Compound	Space group	System	Functional	Remark	Result
NH₂/NH-terminated amorphous Si₃N₄ (4.3 NH₂/nm², 4.3 NH/nm²)	-	MoO2Cl2 adsorbed on a full inhibitor layer of CF3COOH (bound by CF3COOH + NH2* → C2O2F3* + NH3; 3.4 per nm²), 1.16 nm² cell	transition-state theory on optB88-vdW//r2SCAN+rVV10	not checked against measurements; one patch of a glass that a learned potential made; the slab has a lower form; with estimated vibrations	activation energy for molecular desorption from the Arrhenius equation at 400 °C 0.81 eV; log10 of the molecular desorption rate constant in s⁻¹ at 250 °C 9.9; log10 of the molecular desorption rate constant in s⁻¹ at 400 °C 11.7; log10 of the molecular desorption rate constant in s⁻¹ at 550 °C 12.8
Pca2₁ HfO₂ with Al on 3.12% and Ta on 3.12% of the cation sites	-	stress-free, one quasi-random Hf30AlTaO64 cell, uniform polarization reversal through the tetragonal structure	r²SCAN	the same calculation in r2SCAN+rVV10 missed its lab check; the tetragonal structure is distorted; real films switch at far lower fields	intrinsic coercive field from the maximum slope of the switching path, forward 14.6 MV/cm; intrinsic E_c from the steepest slope of the path (backward) 15.3 MV/cm
SiH₂I₂ on the fluorinated β-Ga₂O₃(010) surface carrying 2.9 terminal and 8.7 bridging F atoms per nm²	-	coverage 0.73 per nm², intact	r2SCAN+rVV10	the surface is metastable, as it has a lower form; at best metastable, as a reacted form is lower in r2SCAN+rVV10	minimum I-Ga distance between adsorbate I and surface Ga 2.87 Å; largest adsorption-induced change in I-Si bond length 0.063 Å; largest adsorption-induced change in Si-H bond length -0.008 Å
2H-MoS₂:V (P63/mmc, 12.5% Mo-site substitution, [V] = 2.3×10²¹ cm⁻³)	-	bulk layered crystal, periodic array of neutral dopants, at the undoped r2SCAN+rVV10 lattice, no spin-orbit coupling	HSE06 on r2SCAN+rVV10 geometries	this method missed its lab check; the band is ill-defined at some k-points	hole Drude effective mass 0.860 m_0; Drude plasma frequency 1.92 eV
CuAl	C2/m	(111) surface, outer planes as cut: Al2/Cu2/Al2/Cu at depths of 0.0/0.4/0.7/1.5 Å, axes: 12.1 × 4.1 × 6.9 Å	RPBE//rev-vdW-DF2	not checked against measurements	vacuum work function 4.2 eV
Ru	P63/mmc	free-standing 0.64 nm thick (0001) film, 3 atomic layers, with 7.9 N atoms/nm² adsorbed in an ordered layer on the top face	r²SCAN	-	separation of atomic planes 1 and 2 from the top after relaxation 2.137 Å; separation of atomic planes 2 and 3 from the top after relaxation 2.078 Å
H_i defect in amorphous In-Ga-Zn oxide, cation ratio In:Ga:Zn = 10:1:1	-	177-atom sample no. 5	r²SCAN	a learned potential made the glass; not checked against measurements; the RPA puts such levels lower in energy	position of the (+1/-1) defect level below the bottom of the conduction band (energetically most favourable site for each charge, hydride centres only at -1) -1.44 eV; energy separation E_C − E_T for the +1/-1 transition between the lowest-energy sites of the two charge states -1.10 eV
bilayer of H-MoSTe (S-Mo-Te from the bottom) on MoSe2 in AbA AbA stacking	-	sites lettered from the bottom, anions in capitals, strained to a common lattice	HSE06-D3(BJ) on r2SCAN+rVV10 geometries	not checked against measurements; sensitive to the layer spacing, which this method didn't relax	stacking energy relative to AbA BcB 147.00 meV per unit cell
gas-phase dissociative ionization e⁻ + Mo(MeCp)(CO)(NO) → Mo(CO)(NO)⁺ + MeCp + 2 e⁻	-	-	PBE0-D3(BJ)//ωB97X-D3(BJ)	not checked against measurements; the double hybrid and the other functionals disagree	reaction threshold energy from thermochemistry at 0 K 11.55 eV
a-InGaZnO (In:Ga:Zn = 1:2:1)	-	O atom (neighbours Ga at 1.89 Å (which has 5 O), In at 2.10 Å (5 O), In at 2.18 Å (6 O)), defect-free, quenched sample 2, 1 eV broadening, energy scale calibrated to ZnO's measured peak	r2SCAN with a full core hole	not checked against measurements; a learned potential made the glass	absolute height of the 1st of 3 peaks in the oxygen K-edge absorption spectrum 1.22 Mb; O K-edge XAS intensity at the top of peak 2 of 3 (as a cross section) 0.68 Mb; maximum cross-section of the 3rd of 3 peaks in the O K-edge absorption spectrum 0.58 Mb
orthorhombic NbPd₂	Immm	averaged over orientations, single crystal with fully diffuse surfaces	r2SCAN with spin–orbit coupling + a Boltzmann size-effect model	not checked against measurements; its bulk resistivity comes from a calculation that missed its lab check	thin-film resistivity at 295 K and 5 nm thickness 24.4 μΩ·cm; thin-film resistivity at 295 K and 10 nm thickness 19.2 μΩ·cm; thin-film resistivity at 295 K and 20 nm thickness 16.5 μΩ·cm; thin-film resistivity at 295 K and 50 nm thickness 14.9 μΩ·cm
H_i defect in amorphous In-Ga-Zn oxide, cation ratio In:Ga:Zn = 2:1:1	-	171-atom sample no. 6	HISS	a learned potential made the glass; not checked against measurements	position of the (+1/-1) defect level below the bottom of the conduction band (energetically most favourable site for each charge, hydride centres only at -1) -0.81 eV; energy separation E_C − E_T for the +1/-1 transition between the lowest-energy sites of the two charge states -0.80 eV
180° DW on (101̄0) in wurtzite-type ZnO	-	the zigzag inversion boundary IDB*, at +5% biaxial strain across the polar axis	r²SCAN	not checked against measurements	domain wall energy 109.1 mJ/m²; domain-wall motion barrier per unit wall area 92.0 mJ/m²; change in polarization across the domain wall 125.0 μC cm⁻²
amorphous indium gallium oxide with an atomic In:Ga ratio of 2:1	-	O atom (neighbours Ga at 1.89 Å (which has 5 O), In at 2.11 Å (4 O), In at 2.23 Å (6 O); 2.55 Å from the defect) at an O vacancy (charge +1; the missing O was bonded to 4 In; nearest metals In at 2.1 Å, In at 2.1 Å, In at 2.4 Å, In at 2.4 Å and Ga at 3.8 Å)	LAK on r2SCAN geometries	not checked against measurements; a learned potential made the glass; it may ionize in a larger cell	¹⁷O a_iso -62.9 MHz; ¹⁷O HFC tensor principal value of least magnitude -52.5 MHz; principal ¹⁷O HFCC (middle in magnitude) -52.6 MHz; principal ¹⁷O HFCC (largest in magnitude) -83.6 MHz
TiSi2	Fddd	antisite disorder, long-range order parameter 0.74, where 1 is ordered and 0 random	r2SCAN on PBEsol geometries	-	density of states at the Fermi level 0.42 states/(eV atom); ΔE per atom with respect to the ideal crystal 0.209 eV atom⁻¹
diamond cubic elemental silicon	-	As–vacancy pair (AsSi–VSi), in the lowest form on its migration path	r²SCAN	a rival form or path lies close; this method missed its lab check	Ω_rel at q = 0 -13.6 Å³
sapphire (aluminum(III) oxide)	-	substitutional N on the O site (NO), charge 0, spin 1/2, about C2 symmetry, nucleus: Al with 6 O at 1.85 to 2.02 Å, 4.69 Å from the atom with the most spin, mean of 2 alike	HSE06	the isotropic part lacks core polarization	isotropic hyperfine parameter a for ²⁷Al 2.86 MHz; b(²⁷Al) = (A_∥ − A_iso)/2 0.73 MHz
CH₃F(a) → CH₃(a) + F(a) on the Si-terminated (111) face of CoSi₂	-	-	harmonic transition-state theory on r2SCAN+rVV10//rev-vdW-DF2	the same calculation in rev-vdW-DF2 missed its lab check on barriers; only an estimate, as no saddle converged	200 °C forward rate constant, log10(k/s⁻¹) 11.7; 300 °C forward rate constant, log10(k/s⁻¹) 11.9; 400 °C forward rate constant, log10(k/s⁻¹) 12.0; log10(k_rev/s⁻¹) at 300 °C, per site at unit coverages -5.8; log₁₀ of the surface reaction probability per collision from the gas phase at 300 °C -0.6
gaseous SiMe3Cl	-	name: chlorotrimethylsilane	B2GP-PLYP-D3(BJ)//ωB97X-D3(BJ)	not checked against measurements	vertical IE 10.52 eV; adiabatic ionization energy 9.74 eV
the reaction 11 Al3Ti(s) + Ti(CH3CH(CH3)O)4(g) → 4/3 Al2O3(s) + 12 TiC(s) + 91/3 Al(s) + 14 H2(g)	-	-	rev-vdW-DF2	this method missed its lab check, putting depositions too far uphill	electronic energy of reaction -8.76 eV; Δ_rG at 200 °C, p_i = 1 bar for every gas -19.24 eV; Δ_rG at 300 °C, p_i = 1 bar for every gas -20.73 eV; Δ_rG at 400 °C, p_i = 1 bar for every gas -22.24 eV
β-carborundum	-	substitutional Zr on the C site (ZrC)	G0W0 from r2SCAN + r2SCAN relaxation energies	less sure for a partly filled d or f shell; an unsure finite-size correction; not converged with the cell's size; not checked against measurements	(3+/2+) level relative to the valence band maximum 0.66 eV
freestanding Hf₀.₅Zr₀.₅O₂ membrane with (011) faces and 4 cation layers, derived from the polar oIII polymorph (Pca2_1)	-	polar axis c, Hf and Zr in alternate planes, with 1 × (OH⁻ added on the positive face and H⁺ added on the negative face) per 37 Å² cell	HSE06 on r2SCAN+rVV10 geometries	not checked against measurements	E_surf (mean of both faces, relative to the crystal and free H2O at 0 K) 1.0 J/m2; excess energy over the bulk monoclinic (P21/c) polymorph and free H₂O molecules at 0 K 639.5 meV per cation; bulk energy difference ΔE, parent phase minus monoclinic (P21/c) phase 66.5 meV per cation; H₂O uptake energy of the bare film, normalised to the number of charge pairs placed on its faces (negative if favourable) -3.103 eV
baddeleyite-type hafnium(IV) oxide	-	Ag interstitial migration, path: the lowest for long-range travel within one plane, charge +2	r²SCAN	a rival form or path lies close; not checked against measurements	migration volume (positive if pressure raises the barrier) 5.2 Å³
clean (111)B surface of GaAs with 2×2 reconstruction	-	reaction As2(g) → As2* (adsorption of a growth species), 1.66 nm² cell	RPBE//r2SCAN+rVV10	not checked against measurements; a bond of the slab itself opens	adsorption energy E_ads (negative if bound) -0.16 eV
gas-phase reaction Hf(CH3O)(MeCp)2(CH3) → Hf(cyclo[C(CH2)CHCHCHCH])(MeCp)(CH3) + CH3OH	-	-	transition-state theory on ωB97M-V//PBE0-D3(BJ) with Lindemann falloff	this method missed its lab check on main-group rates; the saddle lies below the separated products	log10 k (s⁻¹) at 300 °C in 100 Pa N₂ -6.3
clean m-ZrO₂(1̄11)	-	surface O atom (bonded to 3 Zr, and to Mo of the adsorbate; 1.2 Å below the adsorbate-free surface's top heavy atom) beside the adsorbed product of the step MoO2Cl2 → MoO2Cl* + Cl*, coverage 0.75 per nm²	r2SCAN+rVV10	the product may have lower forms	smallest bond length d(O–Zr) 2.13 Å; longest O-Zr bond distance 2.25 Å; O–Mo bond length to the adsorbate 2.23 Å
cubic V₃Si (trivanadium silicide)	Pm3̄n	randomly distributed Si vacancies, 6.2 per 100 lattice sites, or 25% of the Si sites	PBEsol	many defects may have changed form on relaxing	density of states at the Fermi level 1.2 states/(eV atom)
isolated Se⁰–I⁰ atom pair	-	lowest electronic state found, head-on collision, by centre-of-mass energy	scalar-relativistic LDA	not checked against measurements	minimum approach distance at an energy of 1000 eV 0.675 Å; minimum approach distance at an energy of 3000 eV 0.4754 Å
gas-phase electron-impact dissociative ionization SnHBr₂ + e⁻ → Br⁺ + SnHBr + 2e⁻	-	-	r2SCAN-D4//ωB97X-D3(BJ)	not checked against measurements	reaction threshold energy from thermochemistry at 0 K 13.97 eV
polar ZrO₂ (Pca2_1, No. 29) with 12.5% La occupancy of the cation positions, the dopants grouped on adjoining sites and 3.12% of the O positions left empty to compensate	-	stress-free, Zr28La4O62 cell, single domain, axis 1 the long one and 3 along the polarization as counted from fluorite	PBEsol	not checked against measurements; the polar phase is strongly distorted	d33,f (clamped film, along c) 3.72 pm/V
gas-phase dissociation HfCl3(NHtBu) → HfCl2(NHtBu) + Cl	-	-	r2SCAN-D4//ωB97X-D3(BJ)	not checked against measurements	0 K bond dissociation energy 5.30 eV
clean Si(001)-2×1 at an in-plane strain of −3.0%	-	reaction N (adatom) + Si (top layer) → N (top layer) + Si (adatom) (an adatom's exchange into the top layer), 2.22 nm² cell	r2SCAN+rVV10	-	ZPVE correction to the activation barrier -0.03 eV; ΔE_ZPE of the reaction -0.01 eV